* FeNi2Zn [Cmmm]: DFT-r2SCAN resistivity × MFP, worst axis 11.7 ×10⁻¹⁶ Ω m², spin polarization of the current 74 %
* La3Ru2Cu4 [C2/m]: DFT-r2SCAN resistivity × MFP, worst axis 37.2 ×10⁻¹⁶ Ω m²
* SrPdSbO6 [P312]: DFT-r2SCAN resistivity × MFP, worst axis 61.5 ×10⁻¹⁶ Ω m², spin polarization of the current -100 %
* Sc4FeCu [P4/mmm]: DFT-r2SCAN resistivity × MFP, worst axis 51.3 ×10⁻¹⁶ Ω m²
* TiNb3Mn8 [Cm]: DFT-r2SCAN resistivity × MFP, worst axis 42.1 ×10⁻¹⁶ Ω m², spin polarization of the current 17 %
* Co3Rh2 [C2/m]: DFT-r2SCAN resistivity × MFP, worst axis 8.23 ×10⁻¹⁶ Ω m², spin polarization of the current 6 %
* Hf5ZrN5 [C2/m]: DFT-r2SCAN resistivity × MFP, worst axis 20.1 ×10⁻¹⁶ Ω m²
* La8Sb3Te4Se [R-3m]: r2SCAN+rVV10 resistivity × MFP, worst axis 27.4 ×10⁻¹⁶ Ω m²
* TiRhIr2 [P4/mmm]: DFT-r2SCAN resistivity × MFP, worst axis 8.88 ×10⁻¹⁶ Ω m²
* LaAg8Te6 [R-3]: r2SCAN+rVV10 resistivity × MFP, worst axis 63.8 ×10⁻¹⁶ Ω m²
* Pb4ZrSb3O13 [R3m]: DFT-r2SCAN resistivity × MFP, worst axis 45.8 ×10⁻¹⁶ Ω m²
* Sr3CaY3Te8 [R-3m]: r2SCAN+rVV10 resistivity × MFP, worst axis 56.3 ×10⁻¹⁶ Ω m²
* HfTaB4 [P6/mmm]: DFT-r2SCAN resistivity × MFP, worst axis 9.86 ×10⁻¹⁶ Ω m²
* Zr6ZnGa2 [P-62m]: DFT-r2SCAN resistivity × MFP, worst axis 30.6 ×10⁻¹⁶ Ω m²
* NiPt [Cmmm]: DFT-r2SCAN resistivity × MFP, worst axis 9.98 ×10⁻¹⁶ Ω m², spin polarization of the current 25 %
* YPd2In2 [P4/nmm]: DFT-r2SCAN resistivity × MFP, worst axis 33.5 ×10⁻¹⁶ Ω m²
* Mg2RhPt9 [P4/mmm]: DFT-r2SCAN resistivity × MFP, worst axis 22.7 ×10⁻¹⁶ Ω m²
* Cr5Ir [P4/mmm]: DFT-r2SCAN resistivity × MFP, worst axis 28.0 ×10⁻¹⁶ Ω m², spin polarization of the current 43 %
* ZrRuAs [Pnma]: DFT-r2SCAN resistivity × MFP, worst axis 21.4 ×10⁻¹⁶ Ω m²
* La4GeSi3 [Pmm2]: DFT-r2SCAN resistivity × MFP, worst axis 61.5 ×10⁻¹⁶ Ω m², spin polarization of the current 1 %
* Zr2MoNi [P4/mmm]: DFT-r2SCAN resistivity × MFP, worst axis 14.4 ×10⁻¹⁶ Ω m²
* La2AuAl3 [Fmmm]: DFT-r2SCAN resistivity × MFP, worst axis 34.7 ×10⁻¹⁶ Ω m²
* NiAu3Sn6 [P21/c]: DFT-r2SCAN resistivity × MFP, worst axis 21.3 ×10⁻¹⁶ Ω m²
* VRu2Rh5 [Fmm2]: DFT-r2SCAN resistivity × MFP, worst axis 10.2 ×10⁻¹⁶ Ω m²